Calculated properties

According to vdW-DF2, CH2 adsorbed on the clean Rh(111) surface (molecular adsorption, coverage 1.01 nm⁻²) (remark: at best metastable, as a reacted form is lower in r2SCAN+rVV10) has a shortest C-Rh bond length between adsorbate and surface of 2.07 Å.